DFT results

According to MACE-MPA-0 (machine-learned potential), AgBi2 (P21/m) has a volume of 29 Å³/atom. At the DFT (LDA) level, In2NP (P-6m2) shows a Fermi-surface average of vF of 2.259 10⁵ m/s. At the DFT-PBEsol level, Ca4Te3Se (Pm-3m) shows a calculated minimum direct band gap of 1.417 eV. According to revPBE+D3(BJ), a 2D slab of AgP2BiSe6 (isotropic in-plane strain of +3%) has a conduction band minimum below the vacuum level of 4.3 eV. At the DFT-PBE level, L12 LaSn3 (Pm-3m) (remark: doubtful) shows a D(E) averaged from about 0.2 eV below to about 0.2 eV above EF of 0.603 states/eV per atom and a Fermi-surface average of vF of 5.615 10⁵ m/s. According to DFT-r2SCAN, CoAuCuIn (F-43m) has a D(E) averaged from about 0.2 eV below to about 0.2 eV above EF of 0.447 states/eV per atom, a Fermi-surface average of vF of 6.933 10⁵ m/s, a spin polarisation in the vicinity of the Fermi level of -42.91 % and a maximum atom-resolved spin moment of 1.706 μ_B. According to DFT-PBE, HfZr2TiO8 (Cmm2) has a calculated minimum direct band gap of 2.647 eV. At the DFT-PBEsol level, VNbO4 (Cmmm) (ε_biax = +3% in the (010) plane) shows a longest center-to-vertex distance in the V coordination polyhedron of 2.026 Å and a strain component in the direction normal to (010) of -1.383 %.